| compound | symmetry | theory | remark | calculated band gap [eV] |
|---|---|---|---|---|
| Tm2MgTiO6 | P21/c | HSE | 4f levels left out | 5.00 |
| silver magnesium indium telluride AgMg2InTe4 | I-42m | evGW0 | - | 2.54 |